Simulation summary

HSE06 run on CrTiC (P-62m), fluorine atom occupying a carbon lattice site (9-fold site), 1/9 substitution (remark: doubtful) finished: net spin moment of the cell = 9.015 μB, largest spin moment on one atom = 1.920 μB
r2SCAN+rVV10 run on scheelite WSrO4 (I4_1/a), lutetium atom occupying a strontium lattice site, x_Lu = 10% finished: net spin moment of the cell = 1 μB
r²SCAN run on LuFrS2 (P6_3/mmc), hafnium atom occupying a lutetium lattice site, 1/8 substitution (remark: doubtful) finished: net spin moment of the cell = 0.333 μB, largest spin moment on one atom = 0.111 μB
vdW-DF2 run on TiGeO4 (Pmc2_1), chlorine atom occupying an oxygen lattice site (next to 2 Ge and 1 Ti), 1/16 substitution (remark: doubtful: the moment doesn't fit the electron count, so bands are partly filled on this k-mesh) finished: net spin moment of the cell = 0.822 μB, largest spin moment on one atom = 0.210 μB
HSE06 run on CdZn5SSe5 (P3m1), In substituting for Zn (site 1 of 5), 1 in 15 (remark: doubtful) finished: net spin moment of the cell = 0.500 μB, largest spin moment on one atom = 0.157 μB
LDA run on MoSTe (Pnma), phosphorus atom occupying a sulfur lattice site, 1/8 substitution (remark: doubtful) finished: net spin moment of the cell = 0.196 μB, largest spin moment on one atom = 0.028 μB
r2SCAN+D3(BJ) run on ordered ScOCl0.5Br0.5, selenium atom occupying a bromine lattice site in a sheet, 1/4 substitution finished: net spin moment of the cell = 1 μB, largest spin moment on one atom = 0.655 μB
r²SCAN run on PdPt14Mn (P4/mmm), neutral vacancy on the platinum sublattice (site 2 of 5), cell size N_atoms = 32 (remark: doubtful) finished: net spin moment of the cell = 13.73 μB
SOGGA run on delafossite InCuO2, ruthenium atom occupying a copper lattice site, 1/7 substitution finished: net spin moment of the cell = 3.075 μB, largest spin moment on one atom = 1.999 μB
PBEsol run on In2PAs (P3m1), neutral P vacancy, 36-atom cell (remark: doubtful) finished: net spin moment of the cell = 0.234 μB, largest spin moment on one atom = 0.011 μB
PBEsol run on Li3NbO4 (P2/c), Zn substituting for Li (site 2 of 3), 1 in 12 (remark: doubtful: the moment doesn't fit the electron count, so bands are partly filled on this k-mesh) finished: net spin moment of the cell = 0.769 μB, largest spin moment on one atom = 0.256 μB
LDA run on TiCdNa2O4 (I-4), lead atom occupying a sodium lattice site (site 2 of 2), x_Pb = 10% (remark: doubtful) finished: net spin moment of the cell = 0.360 μB, largest spin moment on one atom = 0.222 μB
r2SCAN+D3(BJ)-ATM run on IrCaNaH6 (F-43m), neutral vacancy on the sodium sublattice, cell size N_atoms = 72 finished: net spin moment of the cell = 1 μB, largest spin moment on one atom = 0.096 μB
r²SCAN run on defect antifluorite CoLi6O4, nitrogen atom occupying an oxygen lattice site, 1/16 substitution finished: net spin moment of the cell = 13 μB, largest spin moment on one atom = 2.655 μB
SCAN run on 2H-SnS2 (P-3m1), neutral Sn vacancy, 27-atom cell finished: net spin moment of the cell = 4 μB, largest spin moment on one atom = 0.405 μB
PBEsol run on IrCa4O6 (R-3c), strontium atom occupying a calcium lattice site (8-fold site), 1/16 substitution finished: net spin moment of the cell = 4 μB, largest spin moment on one atom = 0.484 μB
r2SCAN+rVV10 run on VZrO4 (C2/m), neutral argon interstitial defect, cell size N_atoms = 36 finished: net spin moment of the cell = 6 μB, largest spin moment on one atom = 0.786 μB
PBEsol run on GaAgMg2S4 (I-42m), phosphorus atom occupying a sulfur lattice site, 1/16 substitution finished: net spin moment of the cell = 0.998 μB, largest spin moment on one atom = 0.219 μB
r²SCAN run on ZnGeO3 (Pnma), indium atom occupying a germanium lattice site, 1/8 substitution finished: net spin moment of the cell = 1 μB, largest spin moment on one atom = 0.090 μB
MS-B86bl run on Sr4HgPb2 (R-3m), Sc substituting for Sr (7-fold site), 1 in 16 (remark: doubtful: the moment doesn't fit the electron count, so bands are partly filled on this k-mesh) finished: net spin moment of the cell = 0.557 μB, largest spin moment on one atom = 0.079 μB
r²SCAN run on Ca3V2O8 (C2/m), W substituting for V, 1 in 8 finished: net spin moment of the cell = 1 μB, largest spin moment on one atom = 0.718 μB
HSE06 run on Hf2ZrCr2N5 (R-3m), neutral Hf-on-Cr antisite, 40-atom cell finished: net spin moment of the cell = 19.45 μB, largest spin moment on one atom = 2.699 μB
PBEsol run on LaSi2TaO8 (I-4), neutral antisite tantalum on the silicon sublattice (site 2 of 2), cell size N_atoms = 24 finished: net spin moment of the cell = 1 μB, largest spin moment on one atom = 0.183 μB
HSE06 run on BiCdS2Cl (C2/m), neutral antisite bismuth on the cadmium sublattice (next to 6 S), cell size N_atoms = 30 (remark: doubtful) finished: net spin moment of the cell = 1 μB
PBEsol run on YNi4In (F-43m), Fe substituting for Ni, 1 in 16 (remark: doubtful) finished: net spin moment of the cell = 3.044 μB
LDA run on InZn3AgS5 (P1), bismuth atom occupying a sulfur lattice site (site 2 of 10), 1/20 substitution finished: net spin moment of the cell = 0.981 μB, largest spin moment on one atom = 0.448 μB
r²SCAN run on MgO (Fm-3m), Re substituting for Mg, 1 in 27 finished: net spin moment of the cell = 1 μB
optB88-vdW run on 2H-SiC, iridium atom occupying a silicon lattice site, x_Ir = 4.17% finished: net spin moment of the cell = 0.998 μB, largest spin moment on one atom = 0.359 μB
PBEsol+SOC run on SrCl4 (P-1), tellurium atom occupying a chlorine lattice site (site 3 of 4), 1/24 substitution (remark: doubtful: the moment doesn't fit the electron count, so bands are partly filled on this k-mesh) finished: net spin moment of the cell = 0.774 μB, largest spin moment on one atom = 0.309 μB, largest orbital moment on one atom, in size = 0.109 μB
AM05+SOC run on sillimanite (Al2SiO5), lithium atom occupying an aluminum lattice site (4-fold site), 1/8 substitution finished: net spin moment of the cell = 1.998 μB, largest spin moment on one atom = 0.566 μB, largest orbital moment on one atom, in size = 0.008 μB
HLE17 run on SrAlNbO5 (C2/c), Sn substituting for Al, 1 in 4 finished: net spin moment of the cell = 1.002 μB, largest spin moment on one atom = 0.198 μB
AK13 run on rocksaline MoMgN2, zinc atom occupying a molybdenum lattice site, 1/8 substitution (remark: doubtful: the moment doesn't fit the electron count, so bands are partly filled on this k-mesh) finished: net spin moment of the cell = 2.127 μB, largest spin moment on one atom = 0.612 μB